According to HISS, H interstitial close to the Ge(001)/GeO₂ interface (bonded to 1 O (charge +1) or 1 Ge (charge -1), 2.5 Å into Ge from interface 2) (remark: one site in one model; includes a wider rearrangement of the stack; not converged with the cell's size; its depth differs with its charge; the same calculation in HSE06 missed its lab check) has a transition level above valence band of Ge (+1/-1) of 0.53 eV.